Simulation summary

substitutional Cl on the Al sublattice at the Σ5 (310)/[001] STGB in θ-CuAl2, solute on the Al site 3.0 Å away from the interface plane, boundary area of 0.91 nm² per solute atom by r²SCAN (remark: not checked against measurements; the solute relaxes over 1 Å off that site) -> impurity segregation energy with respect to a substitutional lattice site in bulk CuAl2 (negative if bound) -0.14 eV